First-principles data

With DFT (PBEsol), we obtain for YCo3Ir2 [P6/mmm] a crystal density of 12.22 g/cm³, an average nearest-neighbour interatomic distance of 2.562 Å, a lattice parameter a of 4.988 Å, a cell parameter along the c axis of 4.100 Å, a mean Co–neighbor distance (6 nearest neighbors) of 2.498 Å and a mean Ir–neighbor distance (6 nearest neighbors) of 2.505 Å.
With DFT (r2SCAN), we obtain for Mo2NiCrB2 [Pnc2] a crystal density of 8.476 g/cm³, an average nearest-neighbour interatomic distance of 2.156 Å, a lattice parameter a of 8.875 Å, a cell length b of 5.331 Å, a cell parameter along the c axis of 5.370 Å and a mean Cr–neighbor distance (4 nearest neighbors) of 2.222 Å.
Calculations on ordered LaBiO2I0.5Br1.5 [I4mm] with HSE06+D3 yield a crystal density of 6.698 g/cm³, an average nearest-neighbour interatomic distance of 2.650 Å, a lattice parameter a of 5.654 Å, a cell parameter along the c axis of 17.47 Å, a mean I–neighbor distance (17 nearest neighbors) of 3.812 Å and a mean Br–neighbor distance (17 nearest neighbors) of 3.725 Å.
Calculations on In2CuAgTe2S2 [Fmm2] with DFT (r2SCAN) yield a crystal density of 5.508 g/cm³, an average nearest-neighbour interatomic distance of 2.472 Å, a lattice parameter a of 8.394 Å, a cell length b of 8.650 Å, a cell parameter along the c axis of 11.96 Å and a mean S–neighbor distance (4 nearest neighbors) of 2.494 Å.
With rev-vdW-DF2, we obtain for InGa3S4 [Cm] a crystal density of 4.112 g/cm³, an average nearest-neighbour interatomic distance of 2.371 Å, a lattice parameter a of 31.87 Å, a cell length b of 3.669 Å, a cell parameter along the c axis of 6.374 Å and a β angle of the conventional unit cell of 101.5 degrees.
With DFT (r2SCAN), we obtain for ordered Ta2.5Nb1.5Si3 [Amm2] a crystal density of 10.05 g/cm³, an average nearest-neighbour interatomic distance of 2.714 Å, a lattice parameter a of 4.790 Å, a cell length b of 4.790 Å, a cell parameter along the c axis of 19.47 Å and a mean Nb–neighbor distance (10 nearest neighbors) of 2.787 Å.
With hybrid DFT (HSE06), we obtain for ordered KSbS0.5Te0.5Se [P1] a crystal density of 3.777 g/cm³, an average nearest-neighbour interatomic distance of 2.728 Å, a lattice parameter a of 6.515 Å, a cell length b of 6.941 Å, a cell parameter along the c axis of 7.290 Å and a mean Se–neighbor distance (2 nearest neighbors) of 2.734 Å.
Calculations on hafnium disulfide [Fd-3m] with DFT (r2SCAN) yield a crystal density of 5.850 g/cm³, an average nearest-neighbour interatomic distance of 2.543 Å, a lattice parameter a of 10.33 Å and a mean Hf–neighbor distance (6 nearest neighbors) of 2.543 Å. In the lab, HfS2 (hexagonal, P-3m1) shows a density of 6.03 g/cm³ (theoretical density).